Calculated properties

## AlGa4InAs3N3 (P1)
MS2 results
remark: doubtful: it includes the strain energy of another functional's geometry
ΔE_mix vs. P3 InGa4AlN6 and P3 InGa4AlAs6: 173.7 meV per atom